First-principles data

At the HSE06 level, rhombohedral LiScZr2O6 in No. 146 shows a computed band gap Eg of 6.10 eV.
According to r²SCAN+rVV10, C6Cl4O2 in P21/c (at 4.5 GPa) has a computed band gap Eg of 1.04 eV.
According to GW (G0W0@HSE06), monoclinic Mg3SnSi2O8 in No. 12 (biaxial ε∥ = +1%, (100) plane) has a computed band gap Eg of 4.32 eV.
At the HSE06 level, tetragonal ScU3Cu8Si8 in No. 107 (biaxial ε∥ = +1.5%, (001) plane) shows a computed band gap Eg of 0.00 eV.
According to r²SCAN0, orthorhombic Cu2MgCl4 in No. 39 (under an applied pressure of 2 GPa) has a computed band gap Eg of 3.97 eV.
According to PBEsol, trigonal Sr3In3Ge2TaO14 in No. 150 has a computed band gap Eg of 2.76 eV.
At the DD-RSH-CAM level, HfP2O6F2 in P-3m1 shows a computed band gap Eg of 9.36 eV.
At the HSE06 level, AlGa4NAs4 in R3m shows a computed band gap Eg of 0.00 eV.
According to HISS+SOC, BaSrZr2O6 in R3m (at 20 GPa) (remark: doubtful: the cell's symmetry or starting geometry may have kept it from a lower structure) has a computed band gap Eg of 5.87 eV.
At the HSE06 level, Na3PuO4 in Fmmm (+1.2% biaxial strain in the (001) plane) (remark: doubtful) shows a computed band gap Eg of 0.00 eV.
According to CAM-B3LYP, orthorhombic BaLaNSe in No. 29 has a computed band gap Eg of 5.00 eV.
According to GLLB-SC, orthorhombic Mg3MoN4 in No. 31 (biaxial ε∥ = +1.5%, (010) plane) has a computed band gap Eg of 4.93 eV.
At the r²SCAN0 level, tetragonal MgSn3O4 in No. 99 shows a computed band gap Eg of 1.55 eV.
At the HSE06+D3 level, monoclinic C5H5ClIN in No. 11 shows a computed band gap Eg of 3.07 eV.
According to r²SCANh, antipolar orthorhombic zirconium dioxide (biaxial ε∥ = -0.8%, (001) plane) has a computed band gap Eg of 5.22 eV. In the lab, unstrained ZrO2 (phase not stated) shows a band gap of 5.8 eV (indirect).
At the TPSS level, rhombohedral CrTi2NbN4 in No. 160 shows a computed band gap Eg of 0.00 eV.